Computed values

r²SCAN molecular dynamics gives the recoil ejection of F from the surface of fluorinated (-111) facet of m-HfO2 carrying 18.3 F per nm² (50° off-normal (outward) kick at a random open azimuth to the topmost F with 1 F-Hf bond to the surface, 11.14 eV, one trajectory, 1.31 nm² cell, 0 K) a force pulling the F back (at 7.96 fs) of 3.23 eV/Å, a force pulling the F back (at 18.35 fs) of 1.38 eV/Å, a force pulling the F back (at 30.29 fs) of 0.62 eV/Å, a force pulling the F back (at 43.11 fs) of 0.39 eV/Å and a force pulling the F back (at 57.76 fs) of 0.14 eV/Å.